DFT results

| Compound | Symmetry | Case | Theory | Volume [Å³/atom] |
|---|---|---|---|---|
| orthorhombic lanthanum yttrium platinum silicide (LaYPt4Si4) | Cmmm | uniaxial strain ε = -0.5% along [100] | DFT-PBEsol | 17.8 |